At the HSE06 level, lithium at a substitutional site in diamond (carbon) (charge +1, spin 1, about C3v symmetry, nucleus: C with 4 C at 1.54 to 1.55 Å, 2.36 Å from the atom with the most spin, mean of 3 alike) (remark: may be spin-contaminated) shows an A(¹³C) principal value (smallest in magnitude) of 11.2 MHz, an intermediate-magnitude principal value of the ¹³C hyperfine tensor of 11.3 MHz, a largest-magnitude principal component of the carbon-13 HFC tensor of 19.9 MHz and a core-polarization contribution to the ¹³C isotropic hyperfine coupling constant of -2.69 MHz.
At the DD-RSH-CAM level, interstitial C in zinc-blende BP [F-43m] (remark: a lower state may be missing; unreliable, as a larger cell changes the relaxation energy greatly; this method missed its lab check on levels) shows a relaxation energy E_rel (hole capture, initial charge 0) of 0.20 eV.
At the r²SCAN level, an O vacancy near the interface of nitrided SiO2 on 4H-SiC(11-20) (4.6 Å into the amorphous SiO2 from interface 1, at a site bonded to 2 Si, Fermi level at the VBM of 4H-SiC, against O2 molecules) (remark: one site in one model; not checked against measurements) shows a formation energy for a defect charge of +2 of 6.45 eV, a formation energy for a defect charge of +1 of 7.06 eV and a formation energy for a defect charge of 0 of 5.47 eV.
At the r²SCAN level, an O atom (bonded to 3 In and 1 Ga; 3.33 Å from the defect) at interstitial H (charge -1; as H on metal; nearest metals In at 1.9 Å, In at 2.0 Å, In at 2.3 Å, Ga at 3.2 Å and In at 3.3 Å) in amorphous indium-gallium oxide (2:1 In:Ga) (remark: not checked against measurements; a learned potential made the glass; usually not the lowest form at this charge; without the cell's charged background, about 0.2 eV higher per unit of positive charge; with the core hole its sign may differ) shows an initial-state contribution to the O 1s binding energy shift from the average over O atoms in the defect-free film of 0.06 eV and a defect-induced initial-state shift in the O 1s binding energy of the same atom of -0.33 eV.
At the PBE0-D3(BJ) on r2SCAN+rVV10 geometries level, the reaction In-O + HCl → In-Cl + H-O of one molecule with one In-O bond in InGaZnO₄ in the amorphous state (at one 2.09 Å bond picked as typical, with the attacked In bonded to 5 O, and the leaving O to 1 Ga, 1 Zn and 1 In at angles of 102° and 137° to the bond) (remark: a learned potential made the glass; the molecule falls apart with no barrier; the attacked bond doesn't fully break) shows a theoretical Eg (supercell, Γ, product state) of 3.02 eV.
According to HSE06, N on O's site with added H near the interface of amorphous SiO2 on β-Ga2O3(-201) (3.1 Å into the β-Ga2O3 from interface 1) (remark: one site in one model; the passivant doesn't stay bonded at the defect) has a total spin magnetic moment (q = +1) of 1 Bohr magnetons and a maximum on-site spin moment from Hirshfeld partitioning, on N, charge state +1 of 0.79 Bohr magnetons.
At the r2SCAN on HSE06 geometries level, germanium-site chromium in argutite (germanium oxide) (charge -1, spin 3/2, about D2h symmetry, nucleus: O with 2 Ge at 1.84 Å and 1 Cr at 1.96 Å, 1.96 Å from the atom with the most spin, mean of 2 alike) shows an oxygen-17 quadrupole coupling constant (QCC) of 7.15 MHz and a local spin population from Voronoi analysis of 0.024 electrons.
At the r²SCAN level, an O atom (bonded to 1 In and 2 Ga; to 2 In and 2 Ga without the defect; 2.47 Å from the defect) at interstitial H (charge -1; as a hydroxyl; nearest metals Ga at 2.3 Å, Ga at 2.5 Å, Ga at 2.5 Å, Ga at 2.6 Å and In at 3.0 Å) in amorphous indium-gallium oxide (1:2 In:Ga) (remark: such values missed their lab check; a learned potential made the glass; metals trap two of the electrons, and in HSE06 such forms are almost never as stable as charge +1; includes a lasting rearrangement of the glass) shows a C_Q(¹⁷O) of 4.12 MHz and a quadrupole asymmetry parameter η of 0.78.